When an O atom (bonded to 2 In and 1 Zn; 2.88 Å from the defect) at interstitial H (charge -1; as H on metal; nearest metals In at 1.8 Å, Zn at 2.1 Å, In at 2.8 Å, Ga at 3.1 Å and Zn at 3.3 Å) in a-InGaZnO4 cooled at a rate of 270 × 10¹² K/s is calculated with r²SCAN (remark: such values missed their lab check; a learned potential made the glass; usually not the lowest form at this charge; includes a lasting rearrangement of the glass), the C_Q(¹⁷O) is 4.96 MHz and the EFG asymmetry parameter η is 0.23.